First-principles data

Compound, Symmetry, Functional, Remark, Volume [Å³ per atom]
Ga3Ti4Y4Ge, "I4mm, No. 107", HSE06, doubtful, 21.7